We ran HSE06 on the neutral point defect Cu_Al (next to 10 Al and 2 Cu) in intermetallic CuAl7 [Fm-3m] (64-atom host supercell) and found that its density of states N(E) averaged over approximately EF ± 0.4 eV is 0.319 states/eV per atom. We ran PBEsol on the point defect Sb_Nb in intermetallic NbAu2 [P6/mmm] (dopant: Sb, 16.7%) and found that its density of states N(E) averaged over approximately EF ± 0.4 eV is 0.457 states/eV per atom. When the point defect Cd_Ga in intermetallic LaYGa2 [P4/mmm] (1-in-16 replacement) is calculated with r2SCAN+SOC, the density of states N(E) averaged over approximately EF ± 0.4 eV is 0.538 states/eV per atom. When P substituting for Se (next to 6 Sn) in Ag4Sn2Se5 [P-1] (1 in 15) is calculated with PBEsol, the density of states N(E) averaged over approximately EF ± 0.4 eV is 0.456 states/eV per atom.